DFT results

When W3TaSe3Te5 (Pm) is calculated with DFT-LDA, the density of states within about 0.4 eV of the Fermi energy is 0.336 states/eV per atom.

When Hf3MoN6WZr (R3) (-1.2% (0001) biaxial strain) is calculated with DFT (PBEsol), the density of states within about 0.4 eV of the Fermi energy is 0.383 states/eV per atom, the E_strained − E_unstrained is 5.740 meV/atom and the average of the two in-plane principal stresses (tension taken as positive) is -7.010 GPa.

We ran DFT (PBE) on MoNbSe8W2 (Pmm2) (uniaxial strain ∥ [001]: +2%, transverse dimensions constant) (remark: doubtful: the average over energy may be far from the value at the Fermi level itself, and can even change the other way) and found that its density of states within about 0.4 eV of the Fermi energy is 0.267 states/eV per atom.

We ran DFT (PBE) on C6NbTa5 (Pmmm) (+1.5% (001) biaxial strain) and found that its density of states within about 0.4 eV of the Fermi energy is 0.327 states/eV per atom, its E_strained − E_unstrained is 10.41 meV/atom and its average of the two in-plane principal stresses (tension taken as positive) is 9.665 GPa.

We ran DFT (PBEsol) on CuTe (P63mc) and found that its density of states within about 0.4 eV of the Fermi energy is 0.673 states/eV per atom.

We ran PBE+SOC on simple cubic Ge (Pm-3m) and found that its density of states within about 0.4 eV of the Fermi energy is 0.477 states/eV per atom.

We ran DFT (PBE) on Hg9KNi2 (P6/mmm) and found that its density of states within about 0.4 eV of the Fermi energy is 0.465 states/eV per atom.

We ran optB88-vdW on ReS4W (P-3m1) (remark: doubtful) and found that its density of states within about 0.4 eV of the Fermi energy is 0.442 states/eV per atom.

When Ni4B3 (C2/c) is calculated with RPBE, the density of states within about 0.4 eV of the Fermi energy is 0.448 states/eV per atom.

We ran DFT (PBEsol) on Mn6Sn6Zr (P6/mmm) (remark: doubtful: the average over energy may be far from the value at the Fermi level itself, and can even change the other way) and found that its density of states within about 0.4 eV of the Fermi energy is 0.558 states/eV per atom and its spin polarization near the Fermi level is 1.22 %.

When CN2Ti2V (C2) (C2 site ordering) is calculated with DFT (PBE), the density of states within about 0.4 eV of the Fermi energy is 0.382 states/eV per atom and the energy difference ΔE with respect to the Immm ordered configuration is -17.55 meV/atom.

When MnS2 (Pa-3) is calculated with r2SCAN meta-GGA (remark: doubtful: the average over energy may be far from the value at the Fermi level itself, and can even change the other way), the density of states within about 0.4 eV of the Fermi energy is 0.185 states/eV per atom.